First-principles data

- amorphous InGaZnO4, O atom (bonded to 3 In and 1 Ga; 3.99 Å from the defect) at an O vacancy holding one H (charge +1; as H on metal; the missing O was bonded to 1 In and 2 Ga; nearest metals Ga at 1.9 Å, Ga at 2.1 Å, In at 2.3 Å, Zn at 2.8 Å and Zn at 3.1 Å): LAK on r2SCAN geometries (remark: such values missed their lab check; a learned potential made the glass; includes a lasting rearrangement of the glass) electric quadrupole coupling constant C_Q of the O-17 nucleus 3.32 MHz